Calculations on trigonal ordered Zn0.5Hg0.5Se (space group P3m1) (fixed CdHgSe2 cell) with r2SCAN meta-GGA yield a mean distance to the nearest neighbour of 2.616 Å and a mean distance from the Zn site to its 4 nearest neighbours of 2.606 Å.

Calculations on orthorhombic K2InLiTeSe (space group I212121) (fixed K2NaLiTeSe cell) with r2SCAN meta-GGA yield a mean distance to the nearest neighbour of 3.018 Å and a mean distance from the In site to its 4 nearest neighbours of 3.012 Å.

With r2SCAN meta-GGA, we obtain for monoclinic ordered Sr0.5Ba0.5O2 (space group C2) (fixed SrCaO4 cell) a mean distance to the nearest neighbour of 1.754 Å and a mean distance from the Ba site to its 8 nearest neighbours of 2.633 Å.

Calculations on rhombohedral ordered PbGe0.5Si3.5 (space group R3m) (fixed Sn2GeSi7 cell) with r2SCAN meta-GGA yield a mean distance to the nearest neighbour of 2.400 Å and a mean distance from the Pb site to its 4 nearest neighbours of 2.570 Å.

Calculations on nine-layer rhombohedral BaRuO3 (ε = +1.6% along [0001], all other strain components zero) with r2SCAN meta-GGA yield a mean distance to the nearest neighbour of 2.172 Å, a shortest distance from Ru to its first shell of neighbours of 1.991 Å and a longest distance from Ru to its first shell of neighbours of 2.007 Å.

With r2SCAN meta-GGA, we obtain for In3Ga2AsSb4 (space group R3m) (on the lattice of In3Al2AsSb4) a mean distance to the nearest neighbour of 2.671 Å and a mean distance from the Ga site to its 4 nearest neighbours of 2.673 Å.

With r2SCAN meta-GGA, we obtain for tetragonal YTi2Mn3 (space group P4/mmm) (fixed YTi2Ru3 cell) (remark: doubtful) a mean distance to the nearest neighbour of 2.681 Å and a mean distance from the Mn site to its first shell of neighbours of 2.880 Å.

Calculations on 10H-ZnS (space group P63mc) (+1.5% biaxial (11-20) strain at constant perpendicular cell length) with r2SCAN meta-GGA yield a mean distance to the nearest neighbour of 2.354 Å, a shortest distance from S to its first shell of neighbours of 2.353 Å and a longest distance from S to its first shell of neighbours of 2.365 Å.

Calculations on orthorhombic LaMg (space group Imma) (fixed LaIn cell) with r2SCAN meta-GGA yield a mean distance to the nearest neighbour of 3.233 Å and a mean distance from the Mg site to its 2 nearest neighbours of 3.098 Å.

Calculations on orthorhombic Sc2InN3 (space group Immm) (ε = +3% along [100], all other strain components zero) with r2SCAN meta-GGA yield a mean distance to the nearest neighbour of 2.265 Å, a shortest distance from Sc to its first shell of neighbours of 2.255 Å and a longest distance from Sc to its first shell of neighbours of 2.321 Å.

With r2SCAN meta-GGA, we obtain for chalcopyrite AgAlS2 (space group I-42d) (+2% uniaxial strain along [001], other dimensions held) a mean distance to the nearest neighbour of 2.349 Å, a shortest distance from S to its first shell of neighbours of 2.271 Å and a longest distance from S to its first shell of neighbours of 2.583 Å.

Calculations on rock-salt ZnO with rev-vdW-DF2 (remark: doubtful) yield a mean distance to the nearest neighbour of 2.154 Å and a mean distance from the Zn site to its 2 nearest neighbours of 2.154 Å.

Calculations on rhombohedral ordered Ga0.6Al0.4As0.2Sb0.8 (space group R3m) (ε = -2.4% along [0001], all other strain components zero) with r2SCAN meta-GGA yield a mean distance to the nearest neighbour of 2.578 Å, a shortest distance from As to its first shell of neighbours of 2.428 Å and a longest distance from As to its first shell of neighbours of 2.568 Å.

With r2SCAN meta-GGA, we obtain for orthorhombic HfV2C (space group Cmmm) (fixed HfTi2C cell) a mean distance to the nearest neighbour of 2.137 Å and a mean distance from the V site to its 2 nearest neighbours of 2.080 Å.

Calculations on tetragonal Ta3CrMo2 (space group P4/mmm) (fixed Ta3WMo2 cell) with r2SCAN meta-GGA yield a mean distance to the nearest neighbour of 2.778 Å and a mean distance from the Cr site to its 8 nearest neighbours of 2.749 Å.

Calculations on rhombohedral In2Ga2TiN5 (space group R3m) (fixed In2Ga2AlN5 cell) with r2SCAN meta-GGA yield a mean distance to the nearest neighbour of 1.970 Å and a mean distance from the Ti site to its 4 nearest neighbours of 1.995 Å.